DFT results

When CuInBi (space group P63mc) (on the lattice of AuInBi) is calculated with r2SCAN (remark: without LO-TO splitting), the ω_max(Γ) is 130 cm⁻¹.
When LiInTe2 (space group P-3m1) is calculated with PBEsol (remark: without LO-TO splitting), the ω_max(Γ) is 255 cm⁻¹.